formula; space group; system; functional; remark; result; measured
Cd2Au2La; Fmmm, #69; -; WC; -; density of states within about 0.4 eV of the Fermi level 0.522 states/eV per atom; -
zircon-type HfSiO4; -; -; PET-OMAD-S (machine-learned potential); -; "elastic constant C44 108.9 GPa; Poisson's ratio (Hill average) 0.292; longitudinal speed of sound in a polycrystal 7.236 km/s; transverse speed of sound in a polycrystal 3.924 km/s; elastic Debye temperature 591.3 K"; -
SiBr3; R-3, #148; -; GW (G₀W₀@HSE06); -; theoretical smallest direct gap 7.186 eV; -
AlSnKF6; P1, #1; -; SG4; -; "mean electronic relative permittivity 2.500; long-wavelength refractive index (mean over directions) 1.581"; -
GaCo2Ti; Fm-3m, #225; +3% (001) biaxial strain; r²SCAN-L; -; magnetic moment 0.3 μB/atom; unstrained GaCo2Ti (L2_1, Fm-3m): saturation moment per atom = 0.205 μB
KH2N; P2_1/m, #11; -; PBEsol; -; theoretical smallest direct gap 2.245 eV; -
AlSrSiP3; P2_1, #4; -; r2SCAN; -; volume 23 Å³/atom; -
BiIn; P4/nmm, #129; +1.6% (001) biaxial strain; PBEsol; doubtful; "density of states within about 0.2 eV of the Fermi level 0.329 states/eV per atom; energy relative to the unstrained cell 3.032 meV/atom"; -
InO; I4/mmm, #139; at a pressure of 4 GPa; M06-HF; -; theoretical band gap 8.1 eV; -
LaYGeMoO8; I-4; -; LMBJ; -; electron effective mass 3.48 m_e; -
InRhIrZr; I-4m2, #119; -; MACE-MPA-0 (machine-learned potential); -; "elastic constant C44 102.4 GPa; Poisson's ratio (Hill average) 0.325; longitudinal speed of sound in a polycrystal 4.867 km/s; transverse speed of sound in a polycrystal 2.479 km/s; elastic Debye temperature 319.8 K"; -
MgScAu2; P63/mmc; -; PBEsol; -; resistivity at 300 K 22 μΩ cm; -